1. Ti5Si3 in P6_3/mcm, Be atom occupying a Ti lattice site, energetically preferred site among the inequivalent ones: optB86b-vdW on r2SCAN geometries (remark: not checked against measurements) solution energy (against bulk Be and bulk Ti) 1.74 eV
2. IrO2 in P4_2/mnm, Rh in an interstitial position: RPBE on r2SCAN geometries (remark: not checked against measurements) solution energy (against bulk Rh) 4.98 eV